α-tin by DFT (r2SCAN) => lattice constant a 6.572 Å; vs experiment: a = 6.491 Å (diamond cubic, phase stable below 13.2 C)
Heusler Ru2MnSi by OFR2 => volume 13 Å³ per atom